compound  space group  method  reflectance (λ = 450 nm) [%]  reflectance (λ = 550 nm) [%]  reflectance (λ = 633 nm) [%]  reflectance (λ = 650 nm) [%]
ZrCo4Ga  F-43m  r2SCAN meta-GGA  55  62  62  62
ThNi2  P6/mmm  r2SCAN meta-GGA  58  57  60  61